Computed values

Compound	Space group	Functional	Electrons per atom (filled shells, F 2p)	Band centre from the valence band top (filled shells, F 2p) [eV]
RaPb2BrF5	P4/nmm	r²SCAN	5.7	-3.03